1. tetragonal Pd8Zn2Se (P4/mmm): DFT (r2SCAN) atomic volume 15.2 Å³/atom
2. monoclinic Y4GaTe3 (P2/c): r²SCAN+rVV10 E_f -1.43 eV per atom
3. orthorhombic Y2Mg3Ag9 (C222): DFT (r2SCAN) R(450 nm) 58 %, R(550 nm) 68 %, R(633 nm) 75 %, R(650 nm) 76 %
4. tetragonal Ca2Ir4Ge3Sb (P-4m2): DFT (r2SCAN) interband contribution to ε2 at 3 eV 9.7, interband contribution to ε2 at 5 eV 6.5
5. hexagonal Ca5Al5Bi (P-6m2): DFT (r2SCAN) modulus of rigidity 24.7 GPa, modulus of elasticity in tension 62.2 GPa, Poisson ratio 0.26, D_calc 3.20 g/cm³, bulk modulus B 43.3 GPa, universal anisotropy factor AU 0.20
6. tetragonal TiV5W4 (P4/mmm): DFT (r2SCAN) calculated E_gap with SO coupling 0.00 eV
7. trigonal SrBiRhO6 (P-31c): DFT (r2SCAN) partial DOS of Sr 4d states at EF per eV and Sr atom 0.040, partial DOS of Bi 6s states at EF per eV and Bi atom 0.030, partial DOS of Bi 6p states at EF per eV and Bi atom 0.035, partial DOS of Rh 4d states at EF per eV and Rh atom 1.12, partial DOS of O 2p states at EF per eV and O atom 0.20
8. Ni2Zn2Al (Imma): DFT (r2SCAN) (remark: metallic, and in good metals electrons carry most of the heat) K/μ 1.67, longitudinal sound velocity 5.33 km s⁻¹, transverse wave speed cT 3.07 km s⁻¹, average speed of sound 3.41 km s⁻¹, Debye temperature 429 K, minimum lattice thermal conductivity 1.1 W m-1 K-1
9. rhombohedral RbCmSe2 (R-3m): hybrid DFT (HSE06) calculated direct band gap 2.81 eV, calculated E_gap with SO coupling 2.57 eV
10. monoclinic Mg3Pd2Zn4 (C2/m): DFT (r2SCAN) distance between nearest zinc atoms 2.51 Å, Pd–Zn nearest-neighbor distance 2.56 Å, Mg–Pd nearest-neighbor distance 2.64 Å, Mg–Zn nearest-neighbor distance 2.73 Å
11. Rb3TbHo2Se6 (C2/m): r²SCAN+rVV10 electron density-of-states effective mass 1.3 m0, effective density of states for electrons at T = 300 K 3.7e+19 cm^-3, energy separation to the next conduction band 0.37 eV, hole eff. mass 0.72 m0, mh* (DOS) 1.4 m0, effective valence band density of states (300 K) 4.2e+19 cm^-3
12. cubic La4RuIn12 (Im-3m): DFT (r2SCAN) average QTAIM charge of La 1.29 e, average QTAIM charge of Ru -0.83 e, average QTAIM charge of In -0.36 e
13. CsGdZnPo3 (Cmcm): r²SCAN+rVV10 total magnetic moment per atom 0.00 μB/atom
14. AgGe2SiP4 (Fmm2): DFT (r2SCAN) absorptive part ε2 of the interband dielectric function averaged from 800 to 2500 nm 3.5
15. Ti4MnCo (P4/mmm): DFT (r2SCAN) real relative permittivity (n² − k²) at 633 nm 0.56, imaginary part of the relative permittivity at 633 nm 24
16. triclinic C8H10F2N6O3 (P-1): r²SCAN+rVV10 H–O nearest-neighbor distance 0.98 Å, H–N nearest-neighbor distance 1.02 Å, C–H nearest-neighbor distance 1.08 Å, C–O nearest-neighbor distance 1.24 Å, C–N nearest-neighbor distance 1.32 Å, C–F nearest-neighbor distance 1.34 Å